Co-Fe-Ni compound Co₄Fe₅Ni [#10] by GGA-PBEsol → ⟨dNN⟩ (Fe site, 12-fold coordination) 2.524 angstrom
Co-Fe-Ni compound Co₂Fe₄Ni₃ [#12] by GGA-PBEsol → ⟨dNN⟩ (Fe site, 12-fold coordination) 2.483 angstrom
PdFe4 [C2/m] by r²SCAN → ⟨dNN⟩ (Fe site, 12-fold coordination) 2.649 angstrom